Computed values

Ti2ZnAl3 in Cmmm | r²SCAN | electron-phonon coupling constant λ 0.223 | electrons' mean free path at 300 K 10.40 nm
Ga2Co in P4/mmm, -1% equibiaxial strain in (110) | GGA-PBEsol | electron-phonon coupling constant λ 0.350 | electrons' mean free path at 300 K 11.98 nm
AlAg in Pm | r²SCAN | electron-phonon coupling constant λ 0.344 | electrons' mean free path at 300 K 12.55 nm
RuTa5 in Cmmm | r²SCAN | electron-phonon coupling constant λ 0.487 | electrons' mean free path at 300 K 6.375 nm
Al4NbHf in F-43m | r²SCAN | electron-phonon coupling constant λ 0.287 | electrons' mean free path at 300 K 9.385 nm
RhIrTiMg in F-43m | r²SCAN (remark: doubtful) | electron-phonon coupling constant λ 0.028 | electrons' mean free path at 300 K 78.97 nm
V3Al in Cmmm | r²SCAN | electron-phonon coupling constant λ 1.048 | electrons' mean free path at 300 K 1.934 nm
Ru2IrNi2Al5 in P4mm, -3% uniaxial strain along [100] | GGA-PBEsol | electron-phonon coupling constant λ 0.260 | electrons' mean free path at 300 K 11.64 nm
ZnNbTi in Imm2 | r²SCAN | electron-phonon coupling constant λ 0.377 | electrons' mean free path at 300 K 5.157 nm
ZnMg2Si in Amm2 | r²SCAN | electron-phonon coupling constant λ 0.323 | electrons' mean free path at 300 K 16.03 nm
TiZrSi2 in Pmc21 | r²SCAN | electron-phonon coupling constant λ 0.141 | electrons' mean free path at 300 K 14.63 nm
Cd2LaCa in Fm-3m | GGA-PBEsol | electron-phonon coupling constant λ 0.469 | electrons' mean free path at 300 K 4.986 nm
AlTiSi in Cmcm, constrained to the TiGaSi lattice | GGA-PBEsol | electron-phonon coupling constant λ 0.368 | electrons' mean free path at 300 K 7.221 nm
MgRuCoSi in F-43m | r²SCAN | electron-phonon coupling constant λ 0.144 | electrons' mean free path at 300 K 24.88 nm
NbW in Fd-3m | r²SCAN | electron-phonon coupling constant λ 0.372 | electrons' mean free path at 300 K 12.35 nm
NiMo3 in Pm-3n | r²SCAN | electron-phonon coupling constant λ 1.178 | electrons' mean free path at 300 K 1.770 nm